Calculated properties

- MgHf2N3 in C2/m: r2SCAN shear modulus G 170 GPa, Young's modulus of elasticity 410 GPa
- Ce2BiTe in P4/mmm, No. 123: r2SCAN+rVV10 (remark: the magnetic order is undecided) highest magnetic moment on any atom 1.12 Bohr magnetons, magnetisation μ_0M 0.00 T, absolute spin polarisation at the Fermi level 0.00 %
- indium oxyfluoride in Fddd, No. 70: HSE06 magnetization M 0.00 μ_B/atom
- BaNiF4 in Cmc21: HSE06 calculated smallest direct band-gap energy E_g,dir 6.23 eV, mass density 5.06 g/cm^3, E_compound − E_competing phases -1 meV/atom
- Zr5Sn3 in P63/mcm, No. 193, (10-10) facet: r2SCAN E_vac − E_F 4.31 eV
- Rb2CaWO2(PO4)2 in C2, No. 5: HSE06 calculated smallest direct band-gap energy E_g,dir 4.78 eV
- ordered Ba0.25Sr0.75O in Pm-3m, No. 221: HSE06 calculated smallest direct band-gap energy E_g,dir 3.93 eV, calculated band-gap energy (incl. SOC) 3.81 eV
- AgMg2InTe4 in I-42m: r2SCAN+rVV10 calculated smallest direct band-gap energy E_g,dir 1.65 eV
- NiSi3P4 in I-42m, No. 121: r2SCAN minimum site-exchange energy of two unlike atoms 2.49 eV
- ordered In0.5Ga0.5N in Pna21, No. 33: r2SCAN, harmonic minimum optical phonon frequency at q = 0 (r2SCAN, imaginary given as negative) 102 cm^-1, highest Γ-point phonon frequency without LO-TO splitting (r2SCAN) 666 cm^-1, minimum r2SCAN phonon frequency at cell-doubling zone-boundary points (negative if imaginary) 77 cm^-1, frequency of the leading phonon instability in r²SCAN (negative, 0 if no mode is unstable) 0 cm^-1, phonon cutoff frequency from r2SCAN 681 cm^-1, first moment of the normalized r2SCAN phonon density of states 375 cm^-1
- Cs3SnTe3 in C2/c, No. 15, (100) facet: r2SCAN+rVV10 surface energy γ 0.27 J m⁻²
- Rb2PdSe2 in Immm, neutral Se vacancy: r2SCAN change in net spin moment caused by a single vacancy 0.00 Bohr magnetons
- Ca2ZrTiSi2O10 in P-1, No. 2, (110) facet: r2SCAN+rVV10 CBM depth below vacuum (semi-local functional) 3.79 eV, E_vac − E_VBM (semilocal DFT) 7.49 eV
- TiGa2 in I41/amd, No. 141: r2SCAN mass density 6.74 g/cm^3, E_compound − E_competing phases -25 meV/atom, E_coh per atom 3.94 eV atom⁻¹, DOS at the Fermi level 0.31 per eV per atom
- HfZr in P4/mmm: r2SCAN+rVV10 mass density 9.90 g/cm^3, E_compound − E_competing phases 106 meV/atom, E_coh per atom 6.25 eV atom⁻¹, DOS at the Fermi level 1.39 per eV per atom
- VW3 in Fm-3m, No. 225, (110) facet: r2SCAN E_vac − E_F 4.80 eV
- TiAl4C4 in P-3m1: r2SCAN calculated bandgap 0.00 eV
- In2SnO5 in Pnma, No. 62, (012) facet: r2SCAN surface energy γ 1.07 J m⁻²
- ZnBeGe2N4 in I-4, No. 82: r2SCAN shallow-donor binding energy in the hydrogenic effective-mass approximation 41.9 meV, hydrogenic donor radius 17.7 angstrom, ε_static (point-charge screening) 9.7
- PuNi2Ga in Pmma: r2SCAN+rVV10 magnetization M 0.00 μ_B/atom
- Au2InAlO4 in P-3m1, No. 164: r2SCAN formation enthalpy -1.53 eV atom⁻¹
- Pb2Ti3O8 in C2/m, No. 12: DD-r2SCANH with spin-orbit coupling lowest direct band-to-band transition energy minus band gap in DD-r2SCANH 0.22 eV
- NbNi2Ir in Cmcm, No. 63, (110) facet, spin-restricted: r2SCAN E_vac − E_F 5.00 eV
- ilmenite-type lithium metaarsenate: the study of doping limits (r2SCAN, against HSE06's band edges) n-type dopability limit below the conduction-band minimum (CBM) 1.88 eV, lowest Fermi level attainable by p-type doping, referenced to the VBM 1.73 eV